At the HSE level, Li substituting for Zn (next to 4 Au and 4 Rh) in Rh3AuZn4 (Pmmm) (1 in 16) shows a density of states within about 0.4 eV of the Fermi level of 0.264 states/eV per atom.